bare Mo(110), surface Mo atom (bonded to 10 Mo, and to 2 C and Ru of the adsorbate; 0.2 Å above the adsorbate-free surface's top heavy atom) beside intact adsorbed RuCp2, coverage 0.89 per nm² by r2SCAN+rVV10 (remark: partly dissociated, with a bond stretched by over 18%) => shortest Mo–Mo bond length 2.64 Å, longest Mo–Mo bond 3.21 Å, length of the shortest molybdenum–carbon bond to the adsorbate 2.19 Å, longest Mo–C bond length to the adsorbate 2.36 Å, distance from surface Mo to the bonded Ru atom of the adsorbate 2.75 Å